Simulation summary

Al replacing Sn (site 5 of 5) in Zr4NbNi5Sn5 (space group R3m, rhombohedral) (sublattice concentration 1/15) was studied in PBEsol, where its energy of substitution equals 0.3 eV.
Within MACE-MPA-0 (machine-learned potential), C replacing B in SrRh2B2 (space group Fddd, orthorhombic) (sublattice concentration 1/12) is found to have an energy of substitution of 1.4 eV.
Within MACE-MPA-0 (machine-learned potential), Cd replacing Pd (11-fold site) in Pd2Si (space group P31m, trigonal) (sublattice concentration 1/18) is found to have an energy of substitution of 1.2 eV.
Within r2SCAN, Bi replacing Ti in Mg2TiO4 (space group Pbam, orthorhombic) (sublattice concentration 1/4) is found to have an energy of substitution of 8.2 eV.
Within HSE06, C replacing P (site 1 of 4) in ordered InP0.5As0.5 (space group R3m, rhombohedral) (sublattice concentration 1/12) (remark: doubtful: it includes the strain energy of another functional's geometry) is found to have an energy of substitution of 3.9 eV.
Cd replacing Zn (site 2 of 2) in wurtzite-derived Zn3WN4 (sublattice concentration 1/12) was studied in PET-OMat-S (machine-learned potential), where its energy of substitution equals 1.0 eV.
Au replacing Pt in Mg2PtPd (space group Cmmm, orthorhombic) (sublattice concentration 1/8) was studied in PBEsol, where its energy of substitution equals 0.6 eV.
Within PBEsol, Al substituting for Zn (site 1 of 3) in MgZn3S4 (space group Cm) (1 in 12) is found to have an energy of substitution of 1.0 eV.
Within r2SCAN+rVV10, Ag replacing Ta in TiAl3-type TaPd3 (sublattice concentration 1/9) (remark: doubtful: it includes the strain energy of another functional's geometry) is found to have an energy of substitution of 1.6 eV.
Within PBEsol, Cr replacing Ga in alpha-AgGaO2 (space group R-3m, rhombohedral) (sublattice concentration 1/7) is found to have an energy of substitution of -0.1 eV.
Y substituting for Sc in ScRh3B4 (space group P63/m) (1 in 4) was studied in r2SCAN, where its energy of substitution equals 0.8 eV.
Within LDA, Co replacing Zn in ZrZnInAl (space group Pmmm, orthorhombic) (sublattice concentration 1/8) (remark: doubtful: it includes the strain energy of another functional's geometry) is found to have an energy of substitution of 0.8 eV.
Sb replacing Se in Cu2InSeS2 (space group Cc, monoclinic) (sublattice concentration 1/6) was studied in HSE06, where its energy of substitution equals 0.8 eV.
Ag replacing Ni (6-fold site) in La3Ni7Cu2 (space group C2/m, monoclinic) (sublattice concentration 1/21) was studied in vdW-DF (remark: doubtful: it includes the strain energy of another functional's geometry), where its energy of substitution equals 0.7 eV.
Si replacing As (site 1 of 5) in ordered In0.875Al0.125As0.625Sb0.375 (space group Pm, monoclinic) (sublattice concentration 1/10) was studied in HSE06, where its energy of substitution equals 1.7 eV.
As replacing Ge in Y8CGe3Te4 (space group R-3m, rhombohedral) (sublattice concentration 1/6) was studied in r2SCAN+rVV10, where its energy of substitution equals -1.9 eV.
Na substituting for Ti in D019 Ti3In (space group P63/mmc) (1 in 18) was studied in PET-OMAD-S (machine-learned potential), where its energy of substitution equals 1.9 eV.
Within BEEF-vdW, Al replacing Ge in CoNiGe4 (space group Fmmm, orthorhombic) (sublattice concentration 1/16) (remark: doubtful: it includes the strain energy of another functional's geometry) is found to have an energy of substitution of -0.7 eV.
Within HSE06+D3(BJ), I substituting for Se (site 4 of 7) in NbW3Se7Te (space group P3m1) (1 in 21) (remark: doubtful: it includes the strain energy of another functional's geometry) is found to have an energy of substitution of 0.0 eV.
Within HSE06+D3(BJ), In replacing Mo (next to 2 Mo, 5 Se and 1 Te) in ordered MoSe1.5Te0.5 (space group Pm, monoclinic) (sublattice concentration 1/8) is found to have an energy of substitution of 2.1 eV.
Within r2SCAN, Tl replacing Al in Co2AlSi2 (space group P-3m1, trigonal) (sublattice concentration 1/6) is found to have an energy of substitution of 3.7 eV.
Si substituting for Ga (site 2 of 3) in Ga6SbAs5 (space group P31m) (1 in 18) was studied in PET-OMat-S (machine-learned potential), where its energy of substitution equals 1.0 eV.
Li replacing Cu in NiCuAl2 (space group Fm-3m, cubic) (sublattice concentration 1/8) was studied in r2SCAN+SOC (remark: doubtful: it includes the strain energy of another functional's geometry), where its energy of substitution equals 0.1 eV.
Within PET-OMat-S (machine-learned potential), Nb replacing Hf (site 2 of 4) in Hf4N3 (space group R3m, rhombohedral) (sublattice concentration 1/16) is found to have an energy of substitution of 0.8 eV.
Pd replacing Sn in Au5Sn (space group R32, rhombohedral) (sublattice concentration 1/4) was studied in SevenNet-l3i5 (machine-learned potential), where its energy of substitution equals 0.0 eV.
Ta substituting for Zr in Zr2V3Cr (space group R-3m) (1 in 8) was studied in PBEsol, where its energy of substitution equals -0.3 eV.
Ir replacing Zr in ZrS (space group P4/nmm, tetragonal) (sublattice concentration 1/16) was studied in HSE06 (remark: doubtful: the cells may differ in a second way, such as a distortion that only some of them made, so their differences needn't come from the stated change), where its energy of substitution equals 1.8 eV.
Pt replacing Ag (next to 12 Ag) in Ag3Cu2 (space group R-3m, rhombohedral) (sublattice concentration 1/21) was studied in PBEsol, where its energy of substitution equals -0.1 eV.
As replacing Sc (8-fold site) in Sc5Si3 (space group P63/mcm, hexagonal) (sublattice concentration 1/20) was studied in r2SCAN+SOC, where its energy of substitution equals 2.1 eV.
P substituting for O (next to 2 Ta) in Ca2Ta2O7 (space group Fd-3m) (1 in 28) was studied in r2SCAN, where its energy of substitution equals 8.4 eV.
W replacing vanadium in Nb6VPd (space group I4/mmm, tetragonal) (sublattice concentration 1/4) was studied in HSE06, where its energy of substitution equals -0.1 eV.
Re replacing Ni in wolframite-type NiMoO4 (sublattice concentration 1/4) was studied in PBEsol (remark: not the ground state; doubtful), where its energy of substitution equals -0.3 eV.